First-principles data

According to PBEsol on r²SCAN+rVV10 geometries, a free-standing HfO$_2$ slab (parent phase: antipolar orthorhombic Pbca, orientation: (100), cation layers: 6) (planes indexed using lattice constants 10.0, 5.2, 5.0 Å, after adsorption of 2 NH$_3$ on each face of the 26 Å² cell) (remark: not checked against measurements) has a surface energy (mean of both faces, relative to the crystal and free NH3 at 0 K) of 0.37 J/m² and an energy relative to the bulk monoclinic (P21/c) phase and free NH3 at 0 K of 144.4 meV per cation.
According to ωB97M-V//r²SCAN+rVV10 with a CCSD(T) cluster correction, the etch step (*O)2SiF2 + HF(g) + NH3(g) → (*O)SiF3 + *OH + NH3(g) (HF breaking the Si-O back bond, with NH3 as the proton's relay; once the site has reacted with 1 HF) on amorphous SiO$_2$ with an OH coverage of 4.1 nm⁻² (initial Si site coordination: 2 F at 1.57/1.57 Å + 2 O at 1.61/1.61 Å, A$_{cell}$ = 1.45 nm²) (remark: r2SCAN+rVV10 missed its lab check on barriers; a better way to the gas may need less; one patch of a glass that a learned potential made; one site of one small amorphous model; the surface is metastable, as it has a lower form) has an overall barrier (largest rise from any state to a later one, desorption included) of 1.06 eV.
According to r2SCAN, the point defect Co$_\text{i}$ in alpha-Al$_2$O$_3$ (charge -1, atom: Al with 4 O at 1.77 to 2.02 Å and 1 Co at 2.07 Å, 2.1 Å from the defect) has a Bader charge of Al (ground state) of 2.38 e and a change in the Bader charge of Al (from the perfect crystal) of -0.13 e.
At the LAK on r²SCAN geometries level, an O atom (bonded to 3 In; 2.61 Å from the defect) at an O vacancy holding one H (charge -1; as H on metal; the missing O was bonded to 2 In and 2 Ga; nearest metals Ga at 1.8 Å, In at 2.3 Å, In at 2.6 Å, Ga at 3.4 Å and Ga at 3.5 Å) in amorphous InGaO_x (In/Ga = 3/1) (remark: such values missed their lab check; a learned potential made the glass; the structure isn't a minimum in HSE06; it may ionize in a larger cell; metals trap two of the electrons, and in HSE06 such forms are almost never as stable as charge +1; includes a lasting rearrangement of the glass) shows a quadrupole coupling C_Q of ¹⁷O of 4.32 MHz.
According to r²SCAN+rVV10//rev-vdW-DF2, the reaction Mo(CH2CHCH2)Cp(CO)2* + O* → Mo(CH2CHCH2)(CO)2* + cyclo[CH(O)CHCHCHCH]* on Mo(110) precovered with 9.1 O per nm² (1.75 nm² cell) (remark: the same calculation in rev-vdW-DF2 missed its lab check on clean surfaces' barriers; the layer rearranges into a higher form than its reference, and a lower one may exist; the clean surface's value is doubtful; the barrier may be too low, as DFT didn't follow the whole path; only an estimate, as no saddle converged; the clean surface's cell may differ in width; it binds differently on the clean surface) has an energy of the transition state less that on the clean surface, both relative to the gas of 2.69 eV.
At the RPBE//rev-vdW-DF2 level, the formation of N(CH3)2* and NH2* from (CH3)2NNH2* on ruthenium (0001) precovered with CH2CHCH2 at an areal density of 2.9 × 10¹⁴ cm⁻² (surface cell area 1.02 nm²) (remark: any barrier to entering the layer is left out) shows an energy of the transition state relative to the gas-phase reactant of 1.11 eV.
According to transition-state theory with Eckart tunneling on CCSD(T)//ωB97X-D3(BJ), the gas-phase reaction TiBr$_2$I$_2$ + HI → TiBrI$_3$ + HBr (remark: the same calculation in ωB97M-V missed its lab check on rates; its basis overbinds saddles with such heavy atoms, so the barrier is probably too low) has a log10 of the rate constant in cm³ molecule⁻¹ s⁻¹ (100 °C, high-pressure limit) of -22.2, a log10 of the rate constant in cm³ molecule⁻¹ s⁻¹ (200 °C, high-pressure limit) of -20.2, a log10 of the rate constant in cm³ molecule⁻¹ s⁻¹ (300 °C, high-pressure limit) of -18.9 and a log10 of the rate constant in cm³ molecule⁻¹ s⁻¹ (400 °C, high-pressure limit) of -18.0.
According to harmonic transition-state theory on RPBE//rev-vdW-DF2, the reaction Ir(EtCp)(chd)* + O* → Ir(EtCp)* + cyclo[CH(O)CHCH2CH2CHCH]* on Ir(100) (chd: 1,3-cyclohexadiene) (remark: an adsorbed state has a lower form, perhaps behind a barrier; the path may rise further; only an estimate, as no saddle converged) has a log10 of the forward rate constant in s⁻¹ (200 °C, per site at unit coverages) of -8.3, a log10 of the forward rate constant in s⁻¹ (300 °C, per site at unit coverages) of -4.8 and a log10 of the forward rate constant in s⁻¹ (400 °C, per site at unit coverages) of -2.3.
At the CCSD(T)//ωB97X-D3(BJ) level, gaseous HfCl2(OMe)2 (name: dichlorodimethoxohafnium) (remark: not checked against measurements) shows a vertical ionization energy of 10.86 eV, an adiabatic ionization energy of 10.25 eV, an adiabatic electron affinity of 0.13 eV and an anion vertical detachment energy of 1.87 eV.
At the PBEsol (partly with r²SCAN force constants) + T-matrix and Boltzmann transport level, the point defect Ta$_\text{i}$ in diamond cubic Si (1 × 10^20 defects per cm^3, each with charge +2 and 3 unpaired electrons, no phonon scattering by free carriers) (remark: the same calculation in r2SCAN missed its lab check on dopants that give free carriers; leaves out scattering by the defect's spin or reorientation) shows a lattice thermal conductivity at 300 K (free paths limited by boundaries to 20 nm) of 9.53 W/(m K), a lattice thermal conductivity at 300 K (free paths limited by boundaries to 100 nm) of 15.2 W/(m K) and a lattice thermal conductivity at 300 K (free paths limited by boundaries to 1000 nm) of 21.1 W/(m K).
At the r²SCAN+rVV10 level, wurtzite ZnO with Be on 8.33% of the cation sites ((0001) film at +3% biaxial strain, one quasi-random Zn44Be4O48 cell) shows an effective coordination number of Zn of 4.0, a mean bond length of Zn of 1.986 Å, an effective coordination number of Be of 4.0, a mean bond length of Be of 1.709 Å, an effective coordination number of O of 3.8 and a mean bond length of O of 1.943 Å.
According to rev-vdW-DF2, the band of the bend of CH bonded to two C and Rh (the 5th highest in wavenumber of 6 such; 2 modes per cell) at the reacting site before the step C5H5* + H* → CpH (earlier: CpH dissociates at a bond to H) on pristine Rh(111) slab (1.0 nm² surface cell) (remark: such values missed their lab check in r2SCAN+rVV10) has a harmonic wavenumber (intensity-weighted mean) of 874 cm-1.
According to r2SCAN, Sc on Zr's site next to a vacancy of O in monoclinic ZrO2 (P21/c) (in its lowest form at each charge) (remark: its two charges lie on unlike sites or axes; not checked against measurements) has a transition level above valence band (+1/0) of 3.21 eV, a pressure coefficient of the transition level's height above the valence band (+1/0) of 2 meV/GPa and a pressure coefficient of the transition level's depth below the conduction band (+1/0) of -1 meV/GPa.
At the r²SCAN ΔSCF on r²SCAN+rVV10 geometries level, an O atom (bonded to C and Si; one of 3 alike) of intact adsorbed (3-aminopropyl)triethoxysilane on pristine copper (111) substrate (adsorbed at an areal density of 0.67/nm²) (remark: not checked against measurements) shows an initial-state part of the O 1s shift (relative to O bonded to C and Si in gaseous APTES, after adding the adsorbate-free surface's work function) of 1.21 eV.
According to HSE06, W on Hf's site next to a vacancy of Hf in HfZrO4 (Pc) (polar orthorhombic phase, Hf and Zr in alternate (001) planes, charge -1, spin 1/2, about C1 symmetry, nucleus: Hf with 7 O at 2.02 to 2.26 Å, 2.12 Å from the atom with the most spin) (remark: this charge is never the stable one) has a net spin on the atom (in its Voronoi cell) of -0.012 electrons, a net s spin on the atom (in its PAW sphere) of -0.001 electrons and a net d spin on the atom (in its PAW sphere) of -0.012 electrons.
According to harmonic transition-state theory on optB88-vdW//rev-vdW-DF2, the reaction Ta(CH3)3Cl2* → Ta(CH3)2Cl2* + CH3* on Si-terminated TaSi2(10-12) precovered with 11.8 Si per nm² (1.53 nm² cell) (remark: the same calculation in rev-vdW-DF2 missed its lab check on clean surfaces' barriers; the surface itself rearranges; no saddle, as the path falls straight to the products; may be too fast, as any rise to the separated fragments isn't counted; further bonds break past the saddle) has a log10 of the forward rate constant in s⁻¹ (200 °C) of 8.7, a log10 of the forward rate constant in s⁻¹ (300 °C) of 9.1, a log10 of the forward rate constant in s⁻¹ (400 °C) of 9.3 and a log10 of the reaction probability per collision from the gas (300 °C) of -1.5.
According to PBEsol on HSE06 geometries, Mg on Al's site next to Y on Al's site in wurtzite AlN (P63mc) (charge 0, spin 1/2, about Cs symmetry, nucleus: Al with 4 N at 1.85 to 1.88 Å, 1.87 Å from the atom with the most spin, mean of 2 alike) has a quadrupole coupling eQVzz/h of ²⁷Al of -4.45 MHz and a net spin on the atom (in its Voronoi cell) of -0.001 electrons.
At the HSE06 ΔSCF on r²SCAN geometries level, Ti$_\text{Hf}$-V$_\text{O}$ in zircon-type HfSiO$_4$ (charge 0, atom: Si with 3 O at 1.65 to 1.68 Å, 1.4 Å from the defect) (remark: such values missed their lab check; the frozen core may make Si's shifts 10 to 20% too large) shows a core-level Si 2p binding-energy shift (relative to the perfect crystal) of -1.14 eV.
At the PBEsol level, La-doped polar orthorhombic Hf$_{0.75}$Zr$_{0.25}$O$_2$ (Pca2₁) with La on 6.25% of cation sites and charge-compensating vacancies on 1.56% of O sites (zero stress, single Hf$_{23}$Zr$_7$La$_2$O$_{63}$ SQS, homogeneous polarization switching via the tetragonal phase) (remark: not checked against measurements; the tetragonal structure is distorted) shows a switching barrier of 50.1 meV per formula unit, an energy of the reversed state relative to the start, with the dopants left in place of 40.4 meV per formula unit and a spontaneous polarization (half the charge switched along c) of 47.9 μC/cm².
At the HSE06 level, Be on C's site next to Si on C's site in C (Fd-3m) (charge -1, spin 1/2, about C3v symmetry, nucleus: C with 4 C at 1.53 to 1.56 Å, 3.77 Å from the atom with the most spin, mean of 3 alike) shows a principal ¹³C hyperfine value (smallest in size) of 17.1 MHz, a principal ¹³C hyperfine value (middle in size) of 17.3 MHz, a principal ¹³C hyperfine value (largest in size) of 26.0 MHz and a core-polarization part of the isotropic ¹³C hyperfine coupling of -1.84 MHz.
At the r2SCAN level, a Ga atom (bonded to 4 O; 3.11 Å from the defect) at an O vacancy (charge +2; the missing O was bonded to 2 Ga and 1 Zn; nearest metals Zn at 2.5 Å, Ga at 2.9 Å, Ga at 2.9 Å, Zn at 2.9 Å and Ga at 3.1 Å) in amorphous GaZnO_x (Ga/Zn = 1/1) (remark: such values missed their lab check; a learned potential made the glass; includes a lasting rearrangement of the glass) shows a quadrupole coupling C_Q of ⁷¹Ga of 15.1 MHz and a field-gradient asymmetry η of 0.43.